DFT results

compound	symmetry	theory	result
rhombohedral SrMn₁₅S₁₆	R3̄m, no. 166	HSE06	volume 18.2 Å³ per atom
tetragonal NaGaSe₂	I4̄2d, no. 122	r²SCAN+rVV10	density 4.04 g/cm³; energy above competing phases 9 meV/atom; cohesive energy 3.39 eV/atom
orthorhombic ordered Ba₀.₅Sr₀.₅PtO₃	Pmmn, no. 59	r2SCAN	elongation of the equilibrium shape 1.06; flatness of the equilibrium shape 1.18; share of the equilibrium shape on its main form of face 29 %; mean surface energy of the equilibrium shape 1.14 J/m²; formation energy of a 5 nm particle -1.540 eV per atom; sphericity of the equilibrium shape 0.92
triclinic Zn₁₈InZr₂₀N₄₀	P1, no. 1	r2SCAN	shear modulus 82 GPa; Young's modulus 215 GPa